PBEsol predicts that orthorhombic RbCsMgBr3Cl (No. 44) (remark: doubtful) has a hole eff. mass (directional harmonic avg.) of 2.071 m₀.

SevenNet-0 (machine-learned potential) gives orthorhombic Ca2NiP (No. 38) (remark: without LO-TO splitting) a maximum zone-center phonon frequency (no LO-TO splitting) of 279 cm^-1.

PBEsol gives tetragonal CaIr2SiGe (No. 107) an electronic DOS in a window of about ±0.2 eV centered on the Fermi energy of 0.278 states/eV per atom, a G_Hill of 85.34 GPa, an E_Hill of 213.7 GPa, a C11 of 273.7 GPa, a C12 of 108.5 GPa and a C13 of 79.81 GPa.

MS2 gives cubic HfGe (No. 225) a cell volume per atom of 19.3 A^3/atom.